Computed values

[HSE06 on r2SCAN geometries] amorphous InGaZnO4 cooled from the melt at 270 K/ps, O atom (bonded to 2 Ga and 1 Zn; 3.57 Å from the defect) at an O vacancy (charge +2; the missing O was bonded to 1 In and 2 Zn; nearest metals Zn at 1.9 Å, Zn at 2.3 Å, In at 2.4 Å, Zn at 3.3 Å and In at 3.3 Å) (remark: such values missed their lab check; a learned potential made the glass): C_Q (e²qQ/h) of ¹⁷O = 4.94 MHz